β-gallium oxide (#12), gallium-site boron, Wyckoff letter i, multiplicity 4, bonded to 4 O, mean bond length 1.85 Å; hybrid DFT (HSE06); displacement of the B atom from the lattice site (charge +1) 0.66 Å
entrance-channel complex of the gas-phase IrF6 + Ga(CH3)3 → Ir(CH3)F5 + Ga(CH3)2F exchange reaction, S = 3/2; r²SCAN-D4//ωB97X-D3(BJ) (remark: not checked against measurements; strong spin-orbit coupling is left out); enthalpy at 298 K relative to the separated reactants -118.2 kJ/mol
α-cristobalite SiO2(101) with 4.9 single silanols per nm², band of the symmetric C-H stretch of CH3 bonded to In (2 modes per cell) at the reacting site after the step Hf-O-H* + InMe3 → Hf-O-InMe2* + CH4 (earlier: HfCl4 binds at O-H and loses Cl as HCl, then H2O replaces the grafted group's Cl with OH, releasing HCl (three times)), 1.6 nm² cell; rev-vdW-DF2 (remark: the product may have lower forms); mean length of the stretching bonds 1.099 Å
monoclinic HfO2 (P21/c), In on Hf's site next to interstitial Cu, charge +1, spin 1/2, about C1 symmetry, nucleus: O with 1 Cu at 1.91 Å and 3 Hf at 2.13 to 2.20 Å, 1.91 Å from the atom with the most spin; hybrid DFT (HSE06); principal ¹⁷O hyperfine value (smallest in size) -16.3 MHz; principal ¹⁷O hyperfine value (middle in size) -16.4 MHz; principal ¹⁷O hyperfine value (largest in size) -63.9 MHz; core-polarization part of the isotropic ¹⁷O hyperfine coupling 12.6 MHz
amorphous In-Ga-Zn oxide (In:Ga:Zn = 2:3:1), O atom (bonded to 2 In, 1 Ga and 1 Zn; 3.19 Å from the defect) at an O vacancy (charge +2; the missing O was bonded to 2 In and 2 Zn; nearest metals In at 1.8 Å, Zn at 2.0 Å, Zn at 2.3 Å, In at 3.0 Å and Ga at 3.3 Å); DFT (r2SCAN) (remark: not checked against measurements; a learned potential made the glass; without the cell's charged background, about 0.2 eV higher per unit of positive charge; with the core hole its sign may differ); initial-state O 1s binding-energy shift (relative to its element's mean in the defect-free film) -0.27 eV; initial-state O 1s binding-energy shift (relative to the same atom without the defect) -0.34 eV
Mo (Im-3m), randomly placed Mn atoms on Mo sites, 3.0 per 100 lattice sites, begun with parallel moments; DFT (PBEsol); density 10.4 g/cm³; volume change from the perfect crystal with as many sites (uncertain by 0.5 points or more) -0.7 %
hydroxylated hexagonal La2O3(0001) (10.0 OH/nm²), O atom (in HO2; bonded to O, and to 3 La of the surface) of the adsorbed product of the step OH* + H2O2 → OOH* + H2O, surface coverage 0.83 nm⁻²; r²SCAN on r²SCAN+rVV10 geometries (remark: one of several forms of this termination; the surface is metastable, as it has a lower form; the product may have lower forms; a little less sure, as it converged slowly); Bader charge of O (with the core hole, counting its charge) -0.36 e; adsorbate's gain of Bader electrons with the core hole (which overstates the charge transfer) 0.32
amorphous Ga-Zn mixed oxide with a molar Ga-to-Zn ratio of 2:1, O atom (bonded to 2 Ga and 1 Zn; 3.01 Å from the defect) at interstitial H (charge -1; as H on metal; nearest metals Zn at 1.6 Å, Zn at 1.7 Å, Zn at 2.8 Å, Ga at 3.0 Å and Zn at 3.1 Å); DFT (r2SCAN) (remark: such values missed their lab check; a learned potential made the glass; usually not the lowest form at this charge); quadrupole coupling C_Q of ¹⁷O 4.68 MHz; field-gradient asymmetry η 0.79
hydroxylated α-Al2O3(0001) surface (15.3 bridging OH nm⁻²), reaction O-H* + Ta(NtBu)(NEt2)3 → O-Ta(NtBu)(NEt2)2* + HNEt2 (first ligand exchange), slab model with a 1.37 nm² lateral cell; r²SCAN+rVV10 (remark: this method missed its lab check on barriers); activation barrier (from the adsorbed state) 1.04 eV; transition-state energy (relative to the separated reactants) -0.22 eV; reverse barrier (from an intermediate) 0.24 eV
amorphous In-Ga mixed oxide with a molar In-to-Ga ratio of 2:1, O atom (bonded to 3 In and 1 Ga; 2.78 Å from the defect) at an O vacancy with one H 4.4 Å away (charge +1; as H on metal; the missing O was bonded to 1 In and 2 Ga; the metals nearest to the vacant site are Ga at 2.1 Å, Ga at 2.5 Å, In at 2.7 Å, In at 3.1 Å and Ga at 3.2 Å); DFT (r2SCAN) (remark: not checked against measurements; a learned potential made the glass; without the cell's charged background, about 0.2 eV higher per unit of positive charge; with the core hole its sign may differ); initial-state O 1s binding-energy shift (relative to its element's mean in the defect-free film) 0.26 eV; initial-state O 1s binding-energy shift (relative to the same atom without the defect) 0.14 eV
diamond (Fd-3m) with N on 3.12% of the C sites (5.5×10²¹ cm⁻³), periodic array of neutral dopants, at the undoped r2SCAN lattice, site symmetry 3m, no spin-orbit coupling; HSE06 on r²SCAN geometries (remark: not checked against measurements; one dopant per cell can't show mixed charge states); number of free carriers per dopant in the host's bands 0.00
the aqueous half-reaction [WF5(OH)] + H⁺ + e⁻ ⇌ [WF5(H2O)]; r²SCAN-D4/SMD//B3LYP-D4 with no outer waters (remark: the same calculation in ωB97M-V/SMD missed its lab check; the method's mean absolute error on like measurements is 0.26 V); standard reduction potential vs SHE -0.35 V
amorphous In3GaZn2O8 capped with amorphous Al2O3, O atom (bonded to 3 Al at 1.77 to 1.88 Å; 2.4 Å from the defect's centre; 2.7 Å into the amorphous Al2O3 from the interface) at an O vacancy (charge +2; 3.3 Å into the amorphous Al2O3 from the interface) in a stack; HSE06 ΔSCF (remark: atoms' shifts narrowly missed their lab check; one small model of the interface; includes a wider rearrangement of the stack); core-level O 1s binding-energy shift (relative to the mean line inside the amorphous Al2O3 without the defect) 1.23 eV
diffusion of the pair of substitutional Mg and a vacancy on Si sites along the (011) twin boundary in C54 TiSi2, with a the shortest axis and c the longest; RPBE (remark: not checked against measurements); migration barrier (along [100]) 1.56 eV; migration barrier (along [01-1]) 1.53 eV; migration barrier in the easiest direction minus the bulk's 0.52 eV; migration barrier in the easiest direction minus the bulk's, plus the segregation energy -0.20 eV
reaction Cu(P(CH3)3)(Cp)* + H* → Cu(P(CH3)3)* + CpH* on Al/Cu-terminated η2-CuAl(001) (axes b < c < a); optB88-vdW//rev-vdW-DF2 (remark: the same calculation in rev-vdW-DF2 missed its lab check; the saddle is only one stage's, and another may be higher; DFT didn't follow the whole path); activation barrier from the separately adsorbed reactants 0.63 eV
diamond (carbon), fluorine at an interstitial site, 1×10²⁰ cm⁻³ of defects in the -1 charge state, neglecting phonon-carrier scattering; HSE06 (partly with r²SCAN force constants) + T-matrix and Boltzmann transport (remark: the same calculation in r2SCAN missed its lab check on dopants that give free carriers; may not be converged in the phonon mesh; from a small supercell, whose images affect the defect strongly; rough, as an atom is too loosely held to be harmonic); reduction of the lattice thermal conductivity at 300 K 61 %; added thermal resistivity at 300 K 0.61 m K/kW
Si dangling-bond defect of the Si_2O≡Si type near the interface of Al2O3 on Si(001), 0.6 Å into the Si from interface 2, the lower (001) face of Si against Al2O3, total charge 0, reaction: Si• + HF → Si-F + H; DFT (r2SCAN) (remark: one path at one site in one model; the released atom ends up bonded, not free; an end point may not be fully relaxed; the path dips below its start; not checked against measurements); reaction energy (final less initial state) -0.80 eV
H interstitial close to the Si(001)/HfSiO4 interface, 7.6 Å into amorphous HfSiO4 from interface 2 (lower Si(001)/HfSiO4 interface), bonded to 1 O at charge +1 and to 1 Si at charge -1; hybrid DFT (HSE06) (remark: one site in one model; this method missed its lab check); transition level above valence band of Si (+1/-1) 0.44 eV; transition level below conduction band of Si (+1/-1) 0.68 eV; transition level above valence band of amorphous HfSiO4 (+1/-1) 3.58 eV; transition level below conduction band of amorphous HfSiO4 (+1/-1) 2.32 eV
(100)-oriented Si0.5Ge0.5 with a bare surface (tilted dimers, p(2×2) superstructure), N atom (bonded to H and 2 Si, and to Si of the surface) of intact adsorbed SiMe3(NHSiMe3), surface coverage 0.82 nm⁻²; PBEsol ΔSCF on r²SCAN+rVV10 geometries (remark: its lab check passed, but had no case like this; one random arrangement of the alloy); core-level N 1s binding energy (from the vacuum level of the adsorbate-free surface, calibrated to one measured line) 404.41 eV
wurtzite ZnO (P63mc), V on Zn's site, charge +1, 2 unpaired electrons, no free-carrier scattering, 1e20 defects/cm³, averaged over directions; HSE06 (partly with r²SCAN force constants) + T-matrix and Boltzmann transport (remark: the same calculation in r2SCAN missed its lab check on dopants that give free carriers; leaves out scattering by the defect's spin or reorientation); lattice thermal conductivity at 300 K (with only the defect's mass change) 53.3 W/(m K)
4H-silicon carbide, pair made of silicon-site gallium and fluorine at an interstitial site, 4H polytype, charge -1, spin 1/2, on the hexagonal site of Si, about C1 symmetry, nucleus: Si with 4 C at 1.83 to 1.89 Å, 1.83 Å from the atom with the most spin, mean of 2 alike; PBEsol on HSE06 geometries (remark: this charge is never the stable one; the isotropic part lacks core polarization); isotropic ²⁹Si hyperfine coupling a 20.0 MHz; axial ²⁹Si hyperfine coupling b (A∥ = a + 2b) -0.77 MHz
N at the coincidence boundary between Mo (001) and TiN (001), one impurity atom per 0.79 nm², near-coincidence match of 8:9 surface cells, in-plane rotation 45°, misfit accommodated by straining TiN -0.7% and -0.7%; DFT (r2SCAN) (remark: this method missed its lab check; an idealized interface, with no sites tried inside the TiN); Rice-Wang change in the work of separation per solute atom (negative if embrittling) (solute on the Mo fracture surface) -1.21 eV; change in the work of separation per area (solute on the Mo fracture surface) -0.24 J/m²
amorphous In-Ga oxide (In:Ga = 1:1), O atom (bonded to 1 In and 1 Ga; to 1 In and 2 Ga without the defect; 3.29 Å from the defect) at an O vacancy holding one H (charge +1; as H on metal; the missing O was bonded to 2 In and 1 Ga; nearest metals Ga at 1.7 Å, In at 2.2 Å, In at 2.3 Å, In at 3.6 Å and In at 3.7 Å); LAK on r²SCAN geometries (remark: such values missed their lab check; a learned potential made the glass); quadrupole coupling C_Q of ¹⁷O 5.52 MHz
interstitial Co atom in a-SiO2 with an OH:Si ratio of 1:6, net charge +2, mean of per-cell minimum-energy sites; DFT (r2SCAN) (remark: this method missed its lab check; the glass is a bond-switching model); distance from Co to its nearest atom 2.03 Å